1. CrFe$_{2}$Ni$_{5}$ (I4/mmm): MEAM (force field) incompressibility 185 GPa
2. Cr2Ru3Sn (P4/mmm): PBEsol+DMFT largest local d moment surviving at long times in the paramagnet 1.125 μ_B, maximum equal-time d-shell moment 2.304 μ_B, quasiparticle mass renormalisation 1.770
3. Rb2SrCaAsP (Pm), +3% uniaxial strain along [100]: HSE06 hybrid DFT volume 37 Å³ per atom
4. PtPd$_{5}$As (P4/mmm), ε$_{biax}$ = -0.75% in the (001) plane: r²SCAN+rVV10 DOS near E$_{F}$ (about ±0.2 eV) 0.601 states/eV per atom
5. ZnGeO$_{3}$ (Amm2): SevenNet-0 (machine-learned potential) volume 15 Å³ per atom
6. MgV$_{2}$P$_{2}$O$_{10}$ (C2/m), +2% strain along [010], no Poisson relaxation: HSE06 hybrid DFT maximum spin magnetic moment on a single atom 1.049 μ_B, E$_{strain}$ 3.718 meV per atom, stress along the uniaxial loading direction (positive for tension) 5.295 GPa
7. BaLaNiRuO$_{6}$ (I$\bar{4}$): DFT (PBEsol) (remark: doubtful: a missing or small moment may come from starting with too little spin, or none) total magnetic moment per atom 0.2 μB per atom
8. Nb$_{3}$Si$_{2}$ (P4/mbm): SCAN theoretical band gap 0.0 eV